Calculated properties

Crystal	Symmetry	Functional	Calculated band gap E_g [eV]
monoclinic Ba₂SrPbTe₄	P2/m	PBEsol	1.7